r2SCAN with independent particles and HSE06's gap, where absorption reaches 1 per μm gives orthorhombic LiSiB₆ (Cmce) (gap: HSE06, wavelength: 589, thickness: 500) (remark: by direct transitions alone, 0.54 eV above the indirect gap) a photon energy at which absorption reaches 1 per μm of 2.89 eV.
r2SCAN with independent particles and HSE06's gap, where absorption reaches 1 per μm predicts that Al₂Mg₃Si₃O₁₂ garnet (gap: HSE06, wavelength: 589, thickness: 500) (remark: 0.65 eV above the gap) has a photon energy at which absorption reaches 1 per μm of 7.71 eV.
r2SCAN with independent particles and HSE06's gap, where absorption reaches 1 per μm gives rhombohedral In₇ScO₁₂ (R-3) (gap: HSE06, wavelength: 589, thickness: 500) (remark: 0.35 eV above the gap) a photon energy at which absorption reaches 1 per μm of 3.42 eV.
r2SCAN with independent particles and HSE06's gap, where absorption reaches 1 per μm gives tetragonal AlCuCa₂O₃S (P4/nmm) (gap: HSE06, wavelength: 589, thickness: 500) a photon energy at which absorption reaches 1 per μm of 3.27 eV.
r2SCAN with independent particles and HSE06's gap, where absorption reaches 1 per μm gives orthorhombic B₃AsP₂ (Cmc2₁) (gap: HSE06, wavelength: 589, thickness: 500) (remark: 1.76 eV above the gap) a photon energy at which absorption reaches 1 per μm of 3.57 eV.